Simulation summary

H_i in a-In-Ga-Zn-O (In:Ga:Zn = 3:2:1), simulation cell of 174 atoms, sample ID 1 by r²SCAN + transition-state theory (remark: a learned potential made the glass; the activation energy is too high, to judge by measurements) → log₁₀(D / cm² s⁻¹) in charge state +1 at 100 °C -15.5, log₁₀(D / cm² s⁻¹) in charge state +1 at 200 °C -12.6, log₁₀(D / cm² s⁻¹) in charge state +1 at 300 °C -10.7, log₁₀(D / cm² s⁻¹) in charge state +1 at 400 °C -9.4
H_i in a-In-W-Zn-O (In:W:Zn = 3:1:2), simulation cell of 155 atoms, sample ID 3 by DD-PBE0 + transition-state theory with r²SCAN prefactors (remark: a learned potential made the glass; the activation energy is too high, to judge by measurements on In-Ga-Zn oxides) → log₁₀(D / cm² s⁻¹) in charge state +1 at 100 °C -18.3, log₁₀(D / cm² s⁻¹) in charge state +1 at 200 °C -14.7, log₁₀(D / cm² s⁻¹) in charge state +1 at 300 °C -12.3, log₁₀(D / cm² s⁻¹) in charge state +1 at 400 °C -10.7
hydrogen interstitial (H_i) in amorphous InGaZnO4, mean over samples by HISS + transition-state theory with r²SCAN prefactors (remark: a learned potential made the glass; the activation energy is too high, to judge by measurements) → log₁₀(D / cm² s⁻¹) in charge state +1 at 100 °C -19.8